Computed values

Experiment gives unstrained InGaO3 (β-Ga2O3 type, C2/m) a band gap of 3.3 eV (approximate). HSE06@PBE predicts that InGaO3 [R32] ((10-10) plane strained biaxially by +1.5%) has a computed E_g (direct) of 3.146 eV.